* NbGeO4 (Cmmm, No. 65), 1 + 1 superlattice: MACE-MPA-0 (machine-learned potential) formation energy per atom -2.16 eV per atom
* InCuTb2C (P4/mmm, No. 123): r²SCAN (remark: doubtful: it includes the strain energy of another functional's geometry) formation energy per atom -0.36 eV per atom
* InCdSr4Si2 (Pmm2, No. 25), 2 + 2 superlattice: r²SCAN formation energy per atom -0.46 eV per atom
* Ir3Co3Ti2 (R-3m, No. 166), 1 + 1 superlattice: GGA-PBEsol formation energy per atom -0.48 eV per atom
* PtNiPd2Si2 (P-4m2, No. 115), 1 + 1 superlattice: MACE-MPA-0 (machine-learned potential) formation energy per atom -0.65 eV per atom
* cobalt(II) fluoride (P42/mnm, No. 136): r²SCAN formation energy per atom -2.27 eV per atom; vs observed: formation enthalpy -692 kJ/mol, or -2.39 eV/atom (298 K)
* YLuBiO2 (Cmmm), 1 + 1 superlattice: MACE-MPA-0 (machine-learned potential) formation energy per atom -2.77 eV per atom
* GaZnLiRh (Pm, No. 6), 1 + 1 superlattice: r²SCAN formation energy per atom -0.48 eV per atom
* ordered Mo1.5W1.5Si (R32, No. 155), 1 + 1 superlattice: r²SCAN formation energy per atom -0.20 eV per atom
* PbW3 (Pm-3n, No. 223): r²SCAN formation energy per atom 0.83 eV per atom
* ordered Ba0.5Sr0.5Mg2CuIn (P4mm, No. 99), 1 + 1 superlattice: vdW-DF2 (remark: doubtful: it includes the strain energy of another functional's geometry) formation energy per atom -0.22 eV per atom
* HfCo2Ge2 (I4/mmm, No. 139): BEEF-vdW formation energy per atom -0.35 eV per atom